First-principles data

Formula, Case, Method, Remark, Result
the aqueous cleavage of the Si-O bond of SiH2(OSiH3)-OSiH3 (a cluster model of hydrogen silsesquioxane) by water, "3 further explicit waters, in pure water, associative path", r2SCAN-D4/SMD//B3LYP-D4, "this method missed its lab check; in ωB97M-V/SMD it lies below a neighboring minimum, so is no barrier from that side", "Gibbs energy of the third transition state relative to the separated reactants (Si-O breaks and H transfer, 25 °C) 56.6 kJ/mol"
breaking of the Si-N bond by HF2⁻(aq) in SiN_x modeled as the cluster Si(NHSiH3)2(NH2)-NHSiH3, "3 further explicit waters, etchant at 1 mol/L, associative path", PBE0-D3(BJ)/SMD//B3LYP-D4, "this method missed its lab check; in ωB97M-V/SMD it lies below a neighboring minimum, so is no barrier from that side", "Gibbs energy of the third transition state relative to the separated reactants (H transfer, 25 °C) 41.2 kJ/mol"
reaction in which H2O2 in water oxidizes the indium–antimony bond of the InSb model cluster InCl2(H2O)-SbH2, "3 further explicit waters, etchant at 1 mol/L, multistep oxidation", LC-ωPBE-D3(BJ)/SMD//B3LYP-D4, "this method missed its lab check; in ωB97M-V/SMD it lies below a neighboring minimum, so is no barrier from that side; the vibrations don't confirm a saddle; includes the metal's uptake of water; the metal may hold too few waters", "Gibbs energy of the third transition state relative to the separated reactants (In-Sb breaks, 25 °C) -257.3 kJ/mol"
Si–O bond cleavage in SiF3-OSi(OH)3 (a cluster model of SiO2) by H3PO4 together with H3O⁺ in aqueous solution, "3 further explicit waters, etchant at 1 mol/L, its parts already together, associative path", ωB97M-V/SMD//B3LYP-D4, "this method missed its lab check; in ωB97M-V/SMD it lies below a neighboring minimum, so is no barrier from that side; a structure keeps a stray imaginary mode; the vibrations don't confirm a saddle", "Gibbs energy of the third transition state relative to the separated reactants (H transfer, 25 °C) 33.5 kJ/mol"
rupture of the silicon-silicon bond of SiH2-SiH2 by the aqueous HF2⁻ anion in the SiH2(SiH2)4 ring used to model amorphous silicon, "3 further explicit waters, etchant at 1 mol/L, associative path", r2SCAN-D4/SMD//B3LYP-D4, "this method missed its lab check; no saddle was found, so a constrained structure stands in for it", "Gibbs energy of the third transition state relative to the separated reactants (Si-F forms and 2 H transfers, 25 °C) 81.5 kJ/mol"
H3O⁺-mediated Si–N hydrolysis in the SiN_x cluster model SiF3-NH2 in aqueous acid, "3 further explicit waters, etchant at 1 mol/L, associative path", PBE0-D3(BJ)/SMD//B3LYP-D4, "this method missed its lab check; a structure keeps a stray imaginary mode; probably too high, as the hydronium must stay beside the bond", "Gibbs energy of the third transition state relative to the separated reactants (H transfer, 25 °C) -15.2 kJ/mol"
the aqueous cleavage of the Si-N bond of Si(NH2)3-NHSi(CH3)3 (a cluster model of SiCN) by OH⁻, "3 further explicit waters, etchant at 1 mol/L, associative path", ωB97M-V/C-PCM//B3LYP-D4, "this method missed its lab check; in ωB97M-V/SMD it lies below a neighboring minimum, so is no barrier from that side", "Gibbs energy of the third transition state relative to the separated reactants (Si-N breaks, 25 °C) 59.2 kJ/mol"
"Zr-O bond breaking by H2O2(aq), without O-O scission, in ZrO2 modeled as a ZrF3-OZr(OH)3 cluster", "3 further explicit waters, etchant at 1 mol/L, a path on which the metal first binds the new group", PBE0-D3(BJ)/SMD//B3LYP-D4, "this method missed its lab check; in ωB97M-V/SMD it lies below a neighboring minimum, so is no barrier from that side; includes the metal's uptake of water; the metal may hold too few waters; forms with a further bridge, which can be much lower, were left out", "Gibbs energy of the third transition state relative to the separated reactants (Zr-O forms and H transfer, 25 °C) -81.3 kJ/mol"
neutral aqueous hydrolysis of the Si–N linkage in a Si(OSiH3)3-NHSiH3 cluster representing silicon oxynitride, "3 further explicit waters, in pure water, associative path", LC-ωPBE-D3(BJ)/SMD//B3LYP-D4, "this method missed its lab check; in ωB97M-V/SMD it lies below a neighboring minimum, so is no barrier from that side", "Gibbs energy of the third transition state relative to the separated reactants (H transfer, 25 °C) 73.9 kJ/mol"
the aqueous cleavage of the Si-O bond of SiF3-OSi(OH)F2 (a cluster model of SiO2) by HF, "3 further explicit waters, etchant at 1 mol/L, associative path", ωB97M-V/SMD//B3LYP-D4, "this method missed its lab check; in ωB97M-V/SMD it lies below a neighboring minimum, so is no barrier from that side", "Gibbs energy of the third transition state relative to the separated reactants (H transfer, 25 °C) -7.5 kJ/mol"
aqueous Si–N bond cleavage in Si(NH2)3-N(SiH3)2 (Si3N4 cluster model) by H2O with the assistance of H3PO4, "3 further explicit waters, etchant at 1 mol/L, associative path", PBE0-D3(BJ)/SMD//B3LYP-D4, "this method missed its lab check; in ωB97M-V/SMD it lies below a neighboring minimum, so is no barrier from that side", "Gibbs energy of the third transition state relative to the separated reactants (H transfer, 25 °C) -58.4 kJ/mol"
aqueous cleavage of the Si-O bond of Si(OSiH3)2(CH3)-OSiH3 (a cluster model of a low-k organosilicate) by HF with acetic acid, "3 further explicit waters, etchant at 1 mol/L, its parts already together, associative path", r2SCAN-D4/SMD//B3LYP-D4, "this method missed its lab check; in ωB97M-V/SMD it lies below a neighboring minimum, so is no barrier from that side", "Gibbs energy of the third transition state relative to the separated reactants (Si-O breaks, 25 °C) 52.1 kJ/mol"
aqueous cleavage of the B-N bond of B(OH)2-NHB(NH2)2 (a cluster model of boron nitride) by acid hydrolysis with H3O⁺, "3 further explicit waters, etchant at 1 mol/L, associative path", PBE0-D3(BJ)/SMD//B3LYP-D4, "this method missed its lab check; in ωB97M-V/SMD it lies below a neighboring minimum, so is no barrier from that side", "Gibbs energy of the third transition state relative to the separated reactants (B-N breaks, 25 °C) 11.1 kJ/mol"
the aqueous cleavage of the Ge-O bond of GeF3-OSiH3 (a cluster model of SiGe's oxide) by HCl, "3 further explicit waters, etchant at 1 mol/L, its parts already together, associative path", LC-ωPBE-D3(BJ)/SMD//B3LYP-D4, "this method missed its lab check; in ωB97M-V/SMD it lies below a neighboring minimum, so is no barrier from that side", "Gibbs energy of the third transition state relative to the separated reactants (H transfer, 25 °C) -37.7 kJ/mol; Gibbs energy of the fourth transition state relative to the separated reactants (H transfer, 25 °C) -22.1 kJ/mol"
hydrolysis of the Si–N bond in the silicon nitride cluster model Si(NH2)3-NHSi(OH)3 by water in aqueous solution, "3 further explicit waters, in pure water, associative path", ωB97M-V/SMD//B3LYP-D4, "this method missed its lab check; in ωB97M-V/SMD it lies below a neighboring minimum, so is no barrier from that side", "Gibbs energy of the third transition state relative to the separated reactants (H transfer, 25 °C) 15.0 kJ/mol; Gibbs energy of the fourth transition state relative to the separated reactants (H transfer, 25 °C) 16.8 kJ/mol"
Si–Si bond cleavage by water in the presence of aqueous ethylenediamine in the Si model cluster Si(OH)3-SiH3, "3 further explicit waters, etchant at 1 mol/L, associative path", PBE0-D3(BJ)/SMD//B3LYP-D4, this method missed its lab check; a structure keeps a stray imaginary mode, "Gibbs energy of the third transition state relative to the separated reactants (H transfer, 25 °C) 1.9 kJ/mol"
cleavage of the Si–N bond in the silicon nitride model cluster SiF3-NHSiH3 by aqueous OH⁻ in the presence of N(CH3)4⁺, "3 further explicit waters, etchant at 1 mol/L, its parts already together, associative path", ωB97M-V/SMD//B3LYP-D4, "this method missed its lab check; in ωB97M-V/SMD it lies below a neighboring minimum, so is no barrier from that side", "Gibbs energy of the third transition state relative to the separated reactants (H transfer, 25 °C) -32.3 kJ/mol; Gibbs energy of the fourth transition state relative to the separated reactants (Si-N breaks, 25 °C) -41.5 kJ/mol"
OH⁻-induced Si–H bond rupture in SiH(SiH3)2-H (a molecular model of silicon) in aqueous media, "2 further explicit waters, etchant at 1 mol/L, associative path", ωB97M-V/C-PCM//B3LYP-D4, "this method missed its lab check; in ωB97M-V/SMD it lies below a neighboring minimum, so is no barrier from that side", "Gibbs energy of the third transition state relative to the separated reactants (H transfer, 25 °C) 42.3 kJ/mol"
reaction in which Br2 in water oxidizes the gallium–arsenic bond of the GaAs model cluster GaCl2(H2O)-AsH2, "3 further explicit waters, etchant at 1 mol/L, multistep oxidation", r2SCAN-D4/SMD//B3LYP-D4, "this method missed its lab check; no saddle was found, so a constrained structure stands in for it; includes the metal's uptake of water; the metal may hold too few waters", "Gibbs energy of the third transition state relative to the separated reactants (As-Br forms and H transfer, 25 °C) -78.2 kJ/mol"
H2SO4-facilitated water attack on cluster-modeled SiO2 (Si(OH)2F-OSiH3) with Si-O bond rupture in an aqueous medium, "3 further explicit waters, etchant at 1 mol/L, its parts already together, associative path", ωB97M-V/C-PCM//B3LYP-D4, "this method missed its lab check; in ωB97M-V/SMD it lies below a neighboring minimum, so is no barrier from that side", "Gibbs energy of the third transition state relative to the separated reactants (H transfer, 25 °C) 63.1 kJ/mol"
aqueous-phase scission of the silicon–oxygen bond in Si(OH)F2-OSiH3 (a molecular model for SiO2) by the HF2⁻ ion, "6 further explicit waters, etchant at 1 mol/L, associative path", ωB97M-V/C-PCM//B3LYP-D4, "this method missed its lab check; in ωB97M-V/SMD it lies below a neighboring minimum, so is no barrier from that side", "Gibbs energy of the third transition state relative to the separated reactants (H transfer, 25 °C) -1.6 kJ/mol"
breaking of the Si-N bond by HF2⁻(aq) in SiN_x modeled as the cluster Si(NH2)3-NHSiF3, "3 further explicit waters, etchant at 1 mol/L, associative path", r2SCAN-D4/SMD//B3LYP-D4, "this method missed its lab check; in ωB97M-V/SMD it lies below a neighboring minimum, so is no barrier from that side", "Gibbs energy of the third transition state relative to the separated reactants (Si-N breaks and H transfer, 25 °C) 29.5 kJ/mol"
the aqueous cleavage of the Ge-N bond of Ge(OH)3-NHGeH3 (a cluster model of germanium oxynitride) by F⁻, "3 further explicit waters, etchant at 1 mol/L, associative path", PBE0-D3(BJ)/SMD//B3LYP-D4, "this method missed its lab check; in ωB97M-V/SMD it lies below a neighboring minimum, so is no barrier from that side", "Gibbs energy of the third transition state relative to the separated reactants (H transfer, 25 °C) 41.0 kJ/mol"
breaking of the Si-N bond by HF2⁻(aq) in SiN_x modeled as the cluster Si(OH)F2-NHSiH3, "3 further explicit waters, etchant at 1 mol/L, associative path", DLPNO-CCSD(T)/CBS//B3LYP-D4 plus ωB97M-V/SMD solvation, "this method missed its lab check; no saddle was found, so a constrained structure stands in for it; in ωB97M-V/SMD it lies below a neighboring minimum, so is no barrier from that side", "Gibbs energy of the third transition state relative to the separated reactants (Si-N breaks, 25 °C) -12.5 kJ/mol"
"aqueous reaction Y(OH)2(H2O)-OSi(OH)3 + F⁻ (Y–O cleavage, Y silicate cluster model)", "3 further explicit waters, etchant at 1 mol/L, a path on which the metal first binds the new group", PBE0-D3(BJ)/SMD//B3LYP-D4, "this method missed its lab check; in ωB97M-V/SMD it lies below a neighboring minimum, so is no barrier from that side; the vibrations don't confirm a saddle; includes the metal's uptake of water; the metal may hold too few waters; forms with a further bridge, which can be much lower, were left out", "Gibbs energy of the third transition state relative to the separated reactants (Y-O breaks, 25 °C) -16.2 kJ/mol"
aqueous-phase scission of the silicon–oxygen bond in SiF3-OSi(OH)3 (a molecular model for SiO2) by the HF2⁻ ion, "3 further explicit waters, etchant at 1 mol/L, associative path", ωB97M-V/SMD//B3LYP-D4, "this method missed its lab check; in ωB97M-V/SMD it lies below a neighboring minimum, so is no barrier from that side", "Gibbs energy of the third transition state relative to the separated reactants (H transfer, 25 °C) -48.8 kJ/mol"
cleavage of the Si–N bond in the silicon nitride model cluster Si(OH)3-NH2 by aqueous OH⁻ in the presence of N(CH3)4⁺, "3 further explicit waters, etchant at 1 mol/L, its parts already together, associative path", ωB97M-V/C-PCM//B3LYP-D4, "this method missed its lab check; in ωB97M-V/SMD it lies below a neighboring minimum, so is no barrier from that side", "Gibbs energy of the third transition state relative to the separated reactants (H transfer, 25 °C) -1.2 kJ/mol; Gibbs energy of the fourth transition state relative to the separated reactants (Si-N breaks, 25 °C) -13.7 kJ/mol"
the aqueous cleavage of the Ga-P bond of Ga(OH)2(H2O)-PH2 (a cluster model of GaP) by HCl, "3 further explicit waters, etchant at 1 mol/L, its parts already together, a path on which the metal first binds the new group", PBE0-D3(BJ)/SMD//B3LYP-D4, "this method missed its lab check; in ωB97M-V/SMD it lies below a neighboring minimum, so is no barrier from that side; includes the metal's uptake of water; the metal may hold too few waters", "Gibbs energy of the third transition state relative to the separated reactants (Ga-P breaks, 25 °C) -29.1 kJ/mol"
aqueous-phase scission of the silicon–germanium bond in Si(GeH3)3-GeH3 (a molecular model for SiGe) by the HF2⁻ ion, "3 further explicit waters, etchant at 1 mol/L, associative path", ωB97M-V/SMD//B3LYP-D4, "this method missed its lab check; in ωB97M-V/SMD it lies below a neighboring minimum, so is no barrier from that side", "Gibbs energy of the third transition state relative to the separated reactants (H transfer, 25 °C) 88.6 kJ/mol"
the aqueous cleavage of the Si-Ge bond of Si(OH)3-GeH3 (a cluster model of SiGe) by HF, "3 further explicit waters, etchant at 1 mol/L, associative path", ωB97M-V/C-PCM//B3LYP-D4, "this method missed its lab check; in ωB97M-V/SMD it lies below a neighboring minimum, so is no barrier from that side", "Gibbs energy of the third transition state relative to the separated reactants (H transfer, 25 °C) 29.4 kJ/mol"
the aqueous cleavage of the Si-N bond of Si(NH2)2-NH in the ring Si(NH2)2NH(SiH2NH) (a cluster model of silicon nitride) by water, "3 further explicit waters, in pure water, associative path", PBE0-D3(BJ)/SMD//B3LYP-D4, "this method missed its lab check; in ωB97M-V/SMD it lies below a neighboring minimum, so is no barrier from that side", "Gibbs energy of the third transition state relative to the separated reactants (Si-N breaks and H transfer, 25 °C) -26.9 kJ/mol"
the aqueous cleavage of the Si-C bond of SiF3-CH(SiH3)2 (a cluster model of SiC or SiCO) by OH⁻, "3 further explicit waters, etchant at 1 mol/L, associative path", ωB97M-V/SMD//B3LYP-D4, "this method missed its lab check; in ωB97M-V/SMD it lies below a neighboring minimum, so is no barrier from that side", "Gibbs energy of the third transition state relative to the separated reactants (4 H transfers, 25 °C) 44.0 kJ/mol"